Computed values

At the DFT (PBEsol) level, NbTi₃N₄ (P4/mmm) shows a D(E) averaged from about 0.4 eV below to about 0.4 eV above E_F of 0.452 states/eV per atom.

At the DFT (PBE) level, the (010) surface of WTiO4 (Cmmm) (6.9 Å film) shows a surface formation energy of 0.70 J/m².

According to PBE+D3(BJ), a neutral Ag vacancy in K2AgBi (Cmcm) (32-atom cell, from the pure elements) (remark: doubtful: it includes the strain energy of another functional's geometry) has a formation enthalpy of 0.68 eV.

According to r2SCAN meta-GGA, TiMo7 (Cmmm) has a lattice parameter a of 6.308 Å, a unit-cell edge length b of 8.895 Å and a c lattice constant of 4.460 Å.